With r2SCAN, we obtain for Ag1 Ba1 H2 In1 P2 Sr1 [Pmna] a formation energy from the elements of -0.67 eV atom⁻¹.

With r2SCAN, we obtain for C4 Hf12 Mg3 N12 Y1 [R-3m] a formation energy from the elements of -1.66 eV atom⁻¹.

Calculations on La2 Mg1 O6 Si1 [R-3] with r2SCAN yield a formation energy from the elements of -3.44 eV atom⁻¹.

With r2SCAN+rVV10, we obtain for Nb1 Rb1 S2 [P-6m2] a formation energy from the elements of -1.38 eV atom⁻¹.

With PBE0, we obtain for SrAl2O(BO3)2 [R32] a formation energy from the elements of -2.97 eV atom⁻¹.

With r2SCAN, we obtain for As4 Ga2 Mg1 Si1 [I-42m] a formation energy from the elements of -0.42 eV atom⁻¹.

Calculations on Mo1 Nb2 Se1 [P4/nmm] with r2SCAN yield a formation energy from the elements of -0.43 eV atom⁻¹.

Calculations on Ta2Ru4CdSn [I41/amd] with r2SCAN+rVV10 yield a formation energy from the elements of -0.36 eV atom⁻¹.

With r2SCAN, we obtain for CuPdO2 [Pmmm] a formation energy from the elements of -0.66 eV atom⁻¹.

With r2SCAN, we obtain for Ni1 Sc1 Zn1 [Cmcm] a formation energy from the elements of -0.48 eV atom⁻¹.

Calculations on Li1 Mn2 Te3 [P6$_{3}$22] with r2SCAN yield a formation energy from the elements of -0.65 eV atom⁻¹.

With r2SCAN, we obtain for Al4 Si1 [I4/m] a formation energy from the elements of 0.12 eV atom⁻¹.

Calculations on calcium oxide (CaO) with r2SCAN yield a formation energy from the elements of -3.22 eV atom⁻¹. As measured, it has a formation enthalpy of -634.9 kJ/mol (cubic, 298 K).

With HSE06, we obtain for Ge2 O6 Pd1 [Pbcn] a formation energy from the elements of -1.16 eV atom⁻¹.

With r2SCAN, we obtain for double perovskite Ba$_{2}$ScNbO$_{6}$ a formation energy from the elements of -3.42 eV atom⁻¹.

With r2SCAN, we obtain for Al1 Ge1 Lu1 O5 [Pbam] a formation energy from the elements of -2.99 eV atom⁻¹.

Calculations on C4 Ca1 Si4 [R-3m] with r2SCAN yield a formation energy from the elements of -0.24 eV atom⁻¹.

With HSE06, we obtain for B1 Br1 Cu2 Se3 Zn1 [Pmn2$_{1}$] a formation energy from the elements of -0.41 eV atom⁻¹.

Calculations on As1 Sr1 [P-62m] with r2SCAN+rVV10 yield a formation energy from the elements of -1.30 eV atom⁻¹.

With r2SCAN, we obtain for Hg4 Na1 Pd3 Tl1 [P6/mmm] a formation energy from the elements of -0.24 eV atom⁻¹.

Calculations on Ag2Te5 [R-3m] with vdW-DF-cx yield a formation energy from the elements of 0.01 eV atom⁻¹.

With PBEsol, we obtain for Ga2 Nb1 Ru4 Ti1 [P4/mmm] a formation energy from the elements of -0.56 eV atom⁻¹.

Calculations on Cd3 Na2 O6 Sn1 [P3$_{1}$12] with HSE06 yield a formation energy from the elements of -1.39 eV atom⁻¹.

Calculations on Ag1 Cs1 Ge1 Pt9 Sb2 [Amm2] with r2SCAN yield a formation energy from the elements of -0.28 eV atom⁻¹.